Calculated properties

## BiIn2GaS6 in P21/m, In on Bi's site
HSE06 results
remark: further charges may be stable
transition level ε(0/-) measured from the VBM: 2.02 eV
transition level ε(0/-) measured down from the CBM: 0.70 eV
transition level ε(-/2-) measured from the VBM: 2.26 eV
transition level ε(-/2-) measured down from the CBM: 0.46 eV

## AgGa0.5In0.5O2 in R-3m, random alloy
r²SCAN results
V/N: 13.3 Å³/atom